Calculations on the Mo/o-Hf0.5Zr0.5O2/Mo stack in short circuit ((001)-oriented Pca2_1 film, (110)-oriented metal) (8 cation planes thick, ordered alloy, bcc Mo strained to fit the film, abrupt single-domain model, polarization counted from cubic fluorite, with Ru in place of the metal of the electrode's first plane at its top interface, polarized toward the top interface, at the interface that the polarization points toward) with r2SCAN+rVV10 (remark: not checked against measurements; an electrode reconstructed) yield a number of contacts per unit area between film Hf and electrode Ru atoms of 13.9 per nm², a smallest interatomic separation between film-side Hf and electrode-side Ru of 2.69 Å and an interatomic distance averaged over Hf(film)···Ru(electrode) contacts of 3.15 Å.